Computed values

We ran r2SCAN on LiAlGeO4(001) surface (space group Imma, no. 74) and found that its surface energy is 0.82 J/m2.
When YRuSi2(100) surface (space group P21/m, no. 11) is calculated with RPBE, the adsorption energy of N by RPBE is -1.02 eV, the adsorption energy of O by RPBE is -1.98 eV and the adsorption energy of N less that of O by RPBE is 0.96 eV.
When Ca5Si2N6 (space group C2/m, no. 12) is calculated with r2SCAN, the volume is 14.2 Å³/atom.
When Rh3Au/Os(0001) at +0.7% strain, 110 °C, 10000 Pa is calculated with RPBE (remark: counted from water less hydrogen), the energy of adsorbed O is 0.61 eV.
When GaAs with 10^19.3 beryllium dopant atoms per cubic centimetre, synthesized at 750 °C with the anion share set to 0.6 is calculated with our DFT code (r2SCAN) (remark: in holes, at the solubility limit), the log10 of the doping limit per cm³ is 20.64.
We ran r2SCAN on Ba3Al5 (space group P63/mmc) and found that its volume is 29.4 Å³/atom.
When Ag5Au3Sn4O12(11-20) surface (space group P-62m, no. 189) is calculated with r2SCAN, the surface energy is 0.93 J/m2.
When CoRh3Ir2P3 (space group P4/nmm, no. 129) is calculated with r2SCAN, the magnetic moment is 0.00 μB/atom.
We ran our DFT code (PBEsol) on Si: silicon with 1 In and 2 Si added, in charge state +2, structure 7076d3 and found that its energy from the start is -0.35 eV.
We ran r2SCAN on Ba2PdAu (space group Pmn21, no. 31) and found that its magnetic moment is 0.00 μB/atom.
When SnO, doped with 10^17 cm⁻³ Li, grown at 400 °C with anion share 1 is calculated with VASP (PBEsol), the log10 of the holes per cm³ is 19.35, the acceptor level is 0.0606 eV and the supersaturation is -0.278 eV.
We ran VASP (PBE, half hole) on a surface of H2N–Si(O)–Si–OH dimers at a strain of +0.5% and found that its O 1s shift is -0.11 eV, its Si 2p shift of the left atom is 0.84 eV and its Si 2p shift of the right atom is 0.74 eV.
When ThPb3(100) surface (space group Pm-3m, no. 221) is calculated with PBE, the surface energy is 0.55 J/m2.
We ran B3LYP-D3(BJ) energies with OrbMol vibrations in transition-state theory on SiMe2(NCC(F)F)2, 150 °C and found that its log10 of the selectivity for oxide is 10.1.
We ran rev-vdW-DF2 on Bi2ZnTiO6 (space group I4mm, no. 107) and found that its magnetic moment is 0.00 μB/atom.
We ran r2SCAN on the (111) surface of BaPt2 (space group Fd-3m) (another cut) and found that its surface energy is 0.97 J/m2.